DFT results

PBEsol+DMFT run on NbPtS3Se (space group Pm) finished: max. long-lived d moment (PM state) = 0.143 Bohr magnetons, largest instantaneous d-shell magnetic moment = 1.671 Bohr magnetons, quasiparticle mass enhancement = 1.069
PET-OMAD-S (machine-learned potential) run on V3Mo (space group Fm-3m) finished: bulk modulus = 186 GPa
r2SCAN meta-GGA run on Ag3TaSSe3 (space group R3m), -1.5% (0001) biaxial strain finished: strain energy per atom = 1.139 meV atom⁻¹, mean biaxial stress (tension positive) = -0.412 GPa
GFN1-xTB (tight binding) run on Pb5GeTe6 (space group C2/m) finished: lowest zone-center optical phonon frequency (negative if imaginary) = -144.5 1/cm